{"formula": "ordered RbAu3Sn0.5Si0.5", "sg": "No. 160", "xc": "LDA", "remark": "doubtful: it includes the strain energy of another functional's geometry", "energy of mixing ΔE_mix (reference states: RbAu3Si and RbAu3Sn, both in space group R3m) [meV/atom]": -6.173}